Computed values

Within GGA-PBEsol, the W impurity on the (111) surface of Ir (space group Fm$\bar{3}$m) (vicinal (332) face without reconstruction, 12.5 Å terraces separated by close-packed B ledges (triangular microfacets), one W solute per 8.1 Å of ledge, incorporated in place of an edge Ir atom) is found to have a W magnetic moment of 0.0 Bohr magnetons.
Within PBEsol on r2SCAN geometries, W migration by the vacancy mechanism in IrSi (space group Pnma) (on Ir's site, paired with a vacancy of Ir, axes b < a < c) is found to have a local magnetic moment on W in the transition state of 0.22 Bohr magnetons.